Calculated properties

When rhombohedral PtAlO₂ [R3̄m] is calculated with r2SCAN, the density is 10.17 g/cm³, the mean distance to the nearest neighbour is 1.930 Å, the lattice constant a is 2.825 Å, the lattice constant c is 18.01 Å and the mean distance from the Pt site to its 2 nearest neighbours is 2.042 Å.

When monoclinic W₂VS₅Te [Cm] is calculated with r2SCAN+D3(BJ), the density is 6.755 g/cm³, the mean distance to the nearest neighbour is 2.413 Å, the lattice constant a is 15.67 Å, the lattice constant b is 3.232 Å, the lattice constant c is 7.470 Å and the β of the conventional cell is 113.4 °.

When rhombohedral LaSeF [R3̄m] is calculated with r2SCAN, the density is 5.206 g/cm³, the mean distance to the nearest neighbour is 2.746 Å, the lattice constant a is 4.324 Å, the lattice constant c is 28.00 Å and the mean distance from the Se site to its 4 nearest neighbours is 2.997 Å.

When rhombohedral Hf₃TeSe₈ [R3̄m] is calculated with r2SCAN+rVV10, the density is 6.739 g/cm³, the mean distance to the nearest neighbour is 2.686 Å, the lattice constant a is 7.640 Å, the lattice constant c is 18.93 Å and the mean distance from the Hf site to its 6 nearest neighbours is 2.681 Å.

When cubic TaRhPb [F4̄3m] is calculated with r2SCAN, the density is 13.39 g/cm³, the mean distance to the nearest neighbour is 2.704 Å, the lattice constant a is 6.246 Å and the mean distance from the Pb site to its 4 nearest neighbours is 2.704 Å.

When cubic Ba₂LaSbO₆ [Fm3̄m] is calculated with r2SCAN, the density is 6.440 g/cm³, the mean distance to the nearest neighbour is 2.241 Å, the lattice constant a is 8.668 Å and the mean distance from the La site to its 6 nearest neighbours is 2.344 Å.

When tetragonal W₂Al [I4/mmm] is calculated with r2SCAN, the density is 14.05 g/cm³, the mean distance to the nearest neighbour is 2.695 Å, the lattice constant a is 3.261 Å, the lattice constant c is 8.773 Å and the mean distance from the W site to its 14 nearest neighbours is 2.905 Å.

When Sc4N2SbTe [P-6m2] is calculated with PBEsol, the density is 5.749 g/cm³, the mean distance to the nearest neighbour is 2.428 Å, the lattice constant a is 3.358 Å, the lattice constant c is 13.52 Å and the mean distance from the N site to its 6 nearest neighbours is 2.251 Å.

When CuAl2-type CuIn₂ is calculated with r2SCAN, the density is 8.327 g/cm³, the mean distance to the nearest neighbour is 2.758 Å, the lattice constant a is 6.676 Å, the lattice constant c is 5.247 Å and the mean distance from the Cu site to its 10 nearest neighbours is 2.785 Å.

We ran r2SCAN on Be6TeO5 [P31m] and found that its density is 3.988 g/cm³, its mean distance to the nearest neighbour is 1.735 Å, its lattice constant a is 5.221 Å, its lattice constant c is 4.615 Å, its mean distance from O to its 4 nearest neighbours is 1.747 Å and its mean distance from Te to its 4 nearest neighbours is 2.356 Å.

We ran PBEsol on monoclinic Sr₂AlTaO₆ [C2/m] and found that its density is 6.785 g/cm³, its lattice constant a is 9.516 Å, its lattice constant b is 5.494 Å, its lattice constant c is 5.495 Å, its β of the conventional cell is 125.3 ° and its mean distance from the Al site to its 6 nearest neighbours is 1.909 Å.

When tetragonal SrCuIn₃ [I4mm] is calculated with r2SCAN, the density is 6.619 g/cm³, the mean distance to the nearest neighbour is 2.793 Å, the lattice constant a is 4.578 Å, the lattice constant c is 11.87 Å and the mean distance from the Sr site to its 16 nearest neighbours is 3.617 Å.